1. Al1 C1 N1 Si1 (P3m1), point defect Bi_{Si}, 1 in every 18 substituted: PBEsol net spin magnetic moment per cell 0.978 μ_B, maximum spin magnetic moment on a single atom 0.173 μ_B
2. Fe1 La2 Li1 O6 (R-3), point defect In_{Li}, 1 in every 4 substituted: PBEsol (remark: not the ground state) net spin magnetic moment per cell 10 μ_B, maximum spin magnetic moment on a single atom 1.935 μ_B
3. Cr1 Rb1 Se4 Sn1 (Pm), point defect Vac_{Se}^0 (site 1 of 4), 28 atoms/cell: PBEsol net spin magnetic moment per cell 10 μ_B, maximum spin magnetic moment on a single atom 2.767 μ_B
4. Cr2TiO4 (C2/c), neutral O vacancy, 28-atom cell: r²SCAN+rVV10 (remark: doubtful: it relaxed to a cell whose proportions differ from the given one's by over 8%) net spin magnetic moment per cell 0.000 μ_B, maximum spin magnetic moment on a single atom 3.156 μ_B
5. Ca1 In2 O6 Ti1 (R3), point defect Hg_{In} (site 2 of 2), 1 in every 14 substituted: r²SCAN+D3(BJ)-ATM net spin magnetic moment per cell 1 μ_B, maximum spin magnetic moment on a single atom 0.165 μ_B
6. alpha-NiMoO4 (C2/m), point defect Fe_{Ni} (site 2 of 2), 1 in every 4 substituted: r²SCAN net spin magnetic moment per cell 10 μ_B, maximum spin magnetic moment on a single atom 3.569 μ_B
7. Ga1 In5 P6 (P3m1), point defect Ga_{P}^0 (site 1 of 6), 36 atoms/cell: r²SCAN (remark: doubtful) net spin magnetic moment per cell 0.124 μ_B, maximum spin magnetic moment on a single atom 0.017 μ_B
8. Cu1 O5 Ti2 (C2/c), point defect Vac_{Cu}^0, 32 atoms/cell: vdW-DF-cx net spin magnetic moment per cell 1 μ_B, maximum spin magnetic moment on a single atom 0.619 μ_B
9. ilmenite-type ZnGeO3 (R-3), point defect Fe_{Ge}, 1 in every 8 substituted: r²SCAN net spin magnetic moment per cell 4 μ_B, maximum spin magnetic moment on a single atom 3.399 μ_B
10. stillwellite-type PbBPO5, point defect P_{i}^0, 24 atoms/cell: r²SCAN+rVV10 net spin magnetic moment per cell 1 μ_B, maximum spin magnetic moment on a single atom 0.144 μ_B
11. chalcopyrite CuInS2 (I-42d), point defect Fe_{In}, 1 in every 8 substituted: r²SCAN+rVV10 net spin magnetic moment per cell 5 μ_B, maximum spin magnetic moment on a single atom 3.603 μ_B
12. F4 Pb1 Pd1 (I4/mcm), point defect Cu_{Pd}, 1 in every 4 substituted: PBEsol+U net spin magnetic moment per cell 1 μ_B, maximum spin magnetic moment on a single atom 0.809 μ_B